{"formula": "manganese metastannate", "sg": "R3c, #161", "xc": "DFT (r2SCAN)", "bulk modulus [GPa]": 183, "expt.": "MnSnO3 (perovskite structure, Pnma): bulk modulus = 196 GPa (powder, isothermal, zero-pressure value from 7-20 GPa data, derivative assumed 4, static compression)"}
{"formula": "AgMn2AlTe4", "sg": "C2", "xc": "r2SCAN+rVV10", "bulk modulus [GPa]": 21}
{"formula": "CaLaIn4", "sg": "Imm2, #44", "xc": "the RPA on formation and cohesion (on r2SCAN's orbitals)", "remark": "from fcc In", "formation energy by the RPA [eV per atom]": -0.49}
{"formula": "Ca2Mn2N3H", "sg": "Cmcm", "xc": "hybrid DFT (HSE06)", "calculated band gap [eV]": 1.63}
{"formula": "thallium(I) hexafluorosilicate", "sg": "Fm-3m, #225", "xc": "r2SCAN+rVV10", "energy of formation [eV per atom]": -2.89}
{"formula": "NiHfSe4", "sg": "P21/m, #11", "xc": "r2SCAN+rVV10", "calculated band gap [eV]": 0.00}
{"formula": "Mo2CoAs3", "sg": "Pnma, #62", "xc": "r2SCAN+rVV10", "density [g/cm³]": 8.58, "states at Fermi level [per eV per atom]": 0.43}
{"formula": "TlYNbO2", "sg": "I4/mmm, #139", "xc": "DFT (r2SCAN)", "volume [Å³ per atom]": 17.3}
{"formula": "Y9Sb7O24", "sg": "R3", "xc": "DFT (r2SCAN)", "volume [Å³ per atom]": 15.8}
{"formula": "Ti2Zn3Si", "sg": "P-1", "xc": "DFT (r2SCAN)", "remark": "the magnetic order is undecided", "net moment [μB per atom]": 0.21}
{"formula": "Cu2MnSiO4", "sg": "I-42m, #121", "case": "start: HSE06", "xc": "G₀W₀@HSE06", "band gap by G0W0 from HSE06 [eV]": 1.51, "least direct gap within one spin by G0W0 from HSE06 [eV]": 1.62, "splitting of the conduction edge between the spins by G0W0 from HSE06 [eV]": 0.20, "splitting of the valence edge between the spins by G0W0 from HSE06 [eV]": 0.07}
{"formula": "calcium iron arsenide", "sg": "I4/mmm, #139", "case": "double counting: fixed, bands: r2scan, kelvin: 600", "xc": "r2SCAN+DMFT at 600 K with a fixed double counting", "magnetic ions' share of the states at the poorer edge of the gap by DMFT, taken as 0 if there is no gap or a wide band sets it [%]": 0.00}
{"formula": "CaMnBeP2 (103)", "sg": "P4/nmm, #129", "xc": "DFT (r2SCAN)", "surface energy [J/m²]": 0.56}
{"formula": "Mn4Ir3Al4", "sg": "I4mm, #107", "xc": "DFT (r2SCAN)", "remark": "the magnetic order is undecided", "net moment [μB per atom]": 0.00}
{"formula": "YAl3Te6", "sg": "P21/c", "case": "no spin", "xc": "r2SCAN+rVV10", "density [g/cm³]": 4.45, "cohesive energy [eV/atom]": 3.87}
{"formula": "Cu2HgSn2O4", "sg": "P21/c, #14", "xc": "r2SCAN+rVV10", "volume [Å³ per atom]": 13.2}
{"formula": "InSn3", "sg": "P6/mmm, #191", "xc": "r2SCAN+rVV10", "energy of formation [eV per atom]": 0.06}
{"formula": "CuGaO", "sg": "P-3, #147", "xc": "DFT (r2SCAN)", "density [g/cm³]": 7.28, "cohesive energy [eV/atom]": 4.27, "states at Fermi level [per eV per atom]": 0.184}
{"formula": "Zr5FeAu2", "sg": "Fmmm", "xc": "DFT (r2SCAN)", "volume [Å³ per atom]": 20.1}
{"formula": "HfNbSi2", "sg": "Pmma, #51", "xc": "DFT (r2SCAN)", "density [g/cm³]": 8.45, "energy above competing phases [meV/atom]": 80, "cohesive energy [eV/atom]": 6.25, "states at Fermi level [per eV per atom]": 0.49}
{"formula": "LaHfNbO5", "sg": "Pca21, #29", "xc": "DFT (r2SCAN)", "volume [Å³ per atom]": 13.6}
{"formula": "Sn4Si", "sg": "P3, #143", "xc": "DFT (r2SCAN)", "net moment [μB per atom]": 0.00}
{"formula": "Au3HSe2O8", "sg": "C2/m, #12", "xc": "hybrid DFT (HSE06)", "calculated least direct gap [eV]": 2.84}
{"formula": "Ti4Mn", "sg": "R-3c, #167", "case": "double counting: fixed, bands: r2scan, kelvin: 600", "xc": "r2SCAN+DMFT at 600 K with a fixed double counting, paramagnetic", "paramagnet's gap by DMFT [eV]": 0.0, "mass enhancement by DMFT": 1.37, "electronic heat capacity coefficient γ by DMFT, per formula unit [mJ/(mol K²)]": 33.4, "paramagnet's largest lasting local moment along one axis by DMFT [μB]": 1.22, "largest instantaneous local moment along one axis by DMFT [μB]": 2.43}
{"formula": "Ba2SnO3", "sg": "P21/c, #14", "xc": "DFT (r2SCAN)", "energy of formation [eV per atom]": -2.46}
{"formula": "Ca3IrO5", "sg": "P4/mmm, #123", "xc": "DFT (r2SCAN)", "energy of formation [eV per atom]": -2.18}
{"formula": "MnSnVO6", "sg": "Pca21, #29", "xc": "r2SCAN+U+rVV10", "density [g/cm³]": 5.62, "energy above competing phases [meV/atom]": 68}
{"formula": "KFe3O5", "sg": "R3, #146", "xc": "r2SCAN+U", "volume [Å³ per atom]": 15.6}
{"formula": "BaCo4Pt2", "sg": "C2/m, #12", "xc": "DFT (r2SCAN)", "energy of formation [eV per atom]": -0.27}
{"formula": "V3O5", "sg": "P2/c", "case": "transition: Curie", "xc": "HSE06 fit to orders", "Curie-Weiss temperature by the fit to orders in HSE06 [K]": 60, "expt.": "Curie-Weiss temperature = -338 K (monoclinic, low-temperature, below the 430 K transition)"}
{"formula": "chromium monosulfide (11-1)", "sg": "C2/c, #15", "xc": "DFT (r2SCAN)", "remark": "perhaps lowered by a distortion", "surface energy [J/m²]": 0.79}
{"formula": "ScMgCF (10-10)", "sg": "P63mc, #186", "xc": "DFT (r2SCAN)", "surface energy [J/m²]": 1.22}